Computed values

According to r2SCAN+SOC, the (110) face of Nb₂CN (Cmc2₁) (12.4 Å thick film) (remark: doubtful: it includes the strain energy of another functional's geometry) has a surface energy of 2.63 J/m². At the DFT-PBEsol level, the (010) face of Ti₂HfSb (Cmcm) (10.0 Å thick film) shows a surface energy of 1.82 J/m².